Calculated properties

Calculations on AlMo3V4 (Im-3m) with DFT-r2SCAN yield an E_form of -0.19 eV/atom.

Calculations on ZnTi2N (R-3m) with DFT-r2SCAN yield a bulk modulus K of 151 GPa.

With DFT-r2SCAN, we obtain for Ga2ZnGeN4 (I-42m) a D_calc of 6.10 g/cc, a decomposition energy (negative if stable) of 6 meV atom⁻¹ and an atomization energy per atom of 4.26 eV/atom.

Calculations on Mo3V (Fm-3m) with DFT-r2SCAN yield a modulus of rigidity (G) of 109 GPa and a modulus of elasticity of 287 GPa.

With DFT-r2SCAN, we obtain for RuScSi (P-62m) a modulus of rigidity (G) of 108 GPa and a modulus of elasticity of 267 GPa.

Calculations on the corundum-type Ti2O3(01-12) surface with RPBE yield a DFT (RPBE) adsorption energy for H* of 0.071 eV.

Calculations on Bi2BaNa4 (R-3m) with r2SCAN+rVV10 yield an elongation of the equilibrium crystal shape of 1, a Wulff shape flatness of 1.16, a Wulff area fraction of the main facet family of 43 %, a mean specific surface energy of the Wulff polyhedron of 0.422 J/m², a 5 nm particle formation energy of -0.572 eV/atom and a sphericity Ψ of the equilibrium particle shape of 0.90.

Calculations on Bi2TlCa (P4/mmm) with DFT-r2SCAN yield an E_form of -0.44 eV/atom.

Calculations on CrNb4Si3 (I4/mcm) with DFT-r2SCAN yield a net magnetic moment μ of 0.00 μB per atom.

With derived from HSE06, and from the study of self-trapping (r2SCAN, with the carrier's self-interaction removed), with any spin-orbit correction, we obtain for Sc2Se3O9 (P63/m) a computed Eg (incl. any SOC shift) − STH level depth of 3.60 eV.

Calculations on V3ScO9 (C2/c) with DFT-r2SCAN yield a modulus of rigidity (G) of 24 GPa and a modulus of elasticity of 58 GPa.

With r2SCAN+rVV10, we obtain for Mo3ReSb4O4F36 (P1) a bulk modulus K of 18 GPa.

Calculations on Al2TaHf3C2 (P3m1) with RPA on RPBE's orbitals, for r2SCAN+rVV10's lowest face yield a γ_RPA of 2.12 J/m².

With DFT-HSE06, we obtain for RhSb2 (P21/c) a computed band gap Eg of 0.12 eV.

Calculations on SnHg2Dy5 (I4/mcm) with DFT-r2SCAN (remark: 4f moments left out) yield a net magnetic moment μ of 0.00 μB per atom.

Calculations on Ga2BaGe2O8 (C2/c) with DFT-r2SCAN yield a computed band gap Eg of 4.12 eV.